rigid-ion Morse (force field) predicts that SnSi2O6 in C2, #5 has a mean atomic volume of 14.8 Å³/atom.
GGA-PBE gives a two-dimensional (2D) nanosheet of indium monosulfide a minimum optical phonon frequency ω_min at the Γ point (imaginary modes negative) of 43.66 cm^-1.
RPBE+D3 predicts that GaB5N4P2 in Amm2, #38 has a theoretical lowest direct bandgap of 0.843 eV.
r²SCAN predicts that HfZrCN in P4/mmm (at 4.5 GPa) has a density of electronic states g(E) within roughly 0.2 eV on either side of the Fermi level of 0.219 states/eV per atom and a mean Fermi velocity ⟨vF⟩ of 9.123 10⁵ m/s.
PET-OMAD-S (machine-learned potential) gives Ga3As2Sb in P3m1, #156 a ΔEf of -0.22 eV/atom.
GGA-PBE predicts that RhPtCuAl in F-43m, #216 (external pressure of 6 GPa) has a density of electronic states g(E) within roughly 0.2 eV on either side of the Fermi level of 0.729 states/eV per atom and a mean Fermi velocity ⟨vF⟩ of 3.809 10⁵ m/s.
rev-vdW-DF2 predicts that WMoTe4 in P-6m2, #187 has a ΔEf of -0.15 eV/atom.
r²SCAN predicts that GaIn3N4 in Pm, #6 has a directionally averaged hole effective mass (harmonic mean) of 0.141 m_e.
In experiments on MgTiO3 (R-3), the band gap is 3.7 eV (298 K). mBJ predicts that magnesium titanate in R-3c, #167 has a theoretical bandgap of 3.45 eV.
Measurements on BN (F-43m) find a bulk modulus of 369 GPa (cubic). rev-vdW-DF2 predicts that zincblende boron nitride has a bulk modulus of 379 GPa.
r²SCAN predicts that LaBiFe2O6 in R3, #146 (spin-paired calculation) has a mean atomic volume of 11.0 Å³/atom.
GGA-PBE gives AlIn3 in Pm-3m, #221 (remark: without LO-TO splitting) an ω_max(Γ) of 131 cm^-1.
revPBE predicts that SnCdZnO3 in Imm2 has a density of electronic states g(E) within roughly 0.2 eV on either side of the Fermi level of 0.125 states/eV per atom.
DFT-LDA predicts that α-lead(II) oxide ((001) in-plane biaxial strain of -1.5%, no out-of-plane cell relaxation) (remark: without LO-TO splitting) has an ω_max(Γ) of 459 cm^-1.
GGA-PBEsol gives Sn2Si3Ge5 in Cm (+2.4% biaxial strain in the (100) plane, other dimensions held) a ΔE vs. the undeformed cell of 13.29 meV per atom and a ⟨σ∥⟩ (tension positive) of 3.572 GPa.
GGA-PBEsol gives ZrTi7N4 in Amm2, #38 (uniaxially strained by -3% along [001], zero transverse strain) a density of electronic states g(E) within roughly 0.4 eV on either side of the Fermi level of 0.522 states/eV per atom.
HSE gives CdMgSSe in P3m1, #156 (under uniaxial strain of +1.5% in the [1-100] direction) a theoretical lowest direct bandgap of 2.126 eV.
WC predicts that half-Heusler TaFeSb has a ΔEf of -0.26 eV/atom.
PET-MAD-S 1.6+D3(BJ) (machine-learned potential) gives In2PAs in I-42d, #122 (+1.6% equibiaxial strain in (100)) a mean atomic volume of 27.0 Å³/atom.
r²SCAN predicts that Li2RuAl in F-43m has a minimum optical phonon frequency ω_min at the Γ point (imaginary modes negative) of 251.3 cm^-1.
DFT-LDA predicts that bromine trifluoride in Cmc2_1, #36 (under uniaxial strain of +3% in the [001] direction) has a theoretical lowest direct bandgap of 2.220 eV.
In the lab, MgSiO3 (enstatite, Pbca) shows a band gap of 8.8 eV (300 K, normal-incidence specular reflectance). PBE+D3 predicts that MgSiO3 in Cm has a theoretical bandgap of 1.51 eV.
EAM (force field) predicts that Mo5Ag2 in Fmmm (-2.25% biaxial strain in the (001) plane, other dimensions held) has a ΔE vs. the undeformed cell of 24.61 meV per atom and a ⟨σ∥⟩ (tension positive) of -11.27 GPa.
PET-OMat-S (machine-learned potential) predicts that RuPdGe2 in Pmn21 (+1.5% biaxial strain in the (100) plane) has a mean atomic volume of 15.9 Å³/atom.